Calculated properties

r²SCAN run on In3Ga3AlSb7 (space group Cm, No. 8), substitutional Cd on the In site (Cd(In)) (site 2 of 3), 1 in 9 finished: a = 14.79 Å, cell parameter along the b axis = 4.447 Å, lattice parameter c = 13.44 Å, mean distance between the dopant and its 4 nearest neighbours = 2.794 Å, relative change in volume per atom = -0.272 %
HSE run on YPt2Zn (space group P4/mmm, No. 123), neutral Pt on the Y site (Pt(Y)), 32-atom cell, from the pure elements (remark: doubtful: it includes the strain energy of another functional's geometry) finished: formation energy E_f = 2.43 eV
PET-OMat-S (machine-learned potential) run on Zr3Ti3Ge2Si (space group P31m), Sb substituting for Ge, 1 in 12 finished: ΔE_sub = 0.24 eV
HSE run on SrPb2F6 (0 0 1) (space group Immm, No. 71), 12.4 Å film finished: mean NN distance = 2.450 Å, height difference between the highest and lowest nuclei in the film = 10.13 Å, shortest nearest-neighbor distance = 2.402 Å
HSE run on HfNi3Ge2 (space group P63/mmc), neutral Hf vacancy, 36-atom cell finished: electronic density of states near the Fermi level (within about 0.4 eV) = 0.434 states/eV per atom
HSE run on NaPt3O4 (space group Pm-3n), P substituting for O, 1 in 16 (remark: doubtful: it includes the strain energy of another functional's geometry) finished: ΔE_sub = 2.46 eV
PET-OMat-S (machine-learned potential) run on Sc8C4Sb2AsP (space group Imm2) finished: Voigt–Reuss–Hill shear modulus = 59.37 GPa, E_VRH = 149.0 GPa, highest zone-center phonon frequency of the computed cell = 571.0 cm⁻¹, energy of mixing ΔE_mix (reference states: Sc4C2SbAs and Sc4C2SbP, both in space group P-6m2) = 4.681 meV atom⁻¹, Hill-averaged Poisson ratio = 0.255, vL (polycrystal) = 6.272 km s⁻¹
PET-MAD-S 1.6 (machine-learned potential) run on Ru2BiPb3 (space group C2/m) (remark: doubtful) finished: volume = 26.4 Å3/atom
GGA-PBEsol run on Cd4Hg3Te7 (space group C2, No. 5), substitutional vanadium on the Cd site (site 3 of 4), 1 in 8 finished: ΔE_sub = 1.62 eV
HSE run on Sr2CrO3 (space group Immm, No. 71) finished: theoretical electronic band gap = 1.50 eV
ωB97X run on Rb2Cu2HfTe4 (space group C222, No. 21), substitutional Bi on the Te site (Bi(Te)), 1 in 16 (remark: doubtful) finished: theoretical largest gap near EF = 5.000 eV
BLYP run on K5LiSb2 (space group R-3m), Cd substituting for Li, 1 in 4 (remark: doubtful) finished: net μ_spin per cell = 0.248 μ_B, maximum atom-resolved spin moment = 0.013 μ_B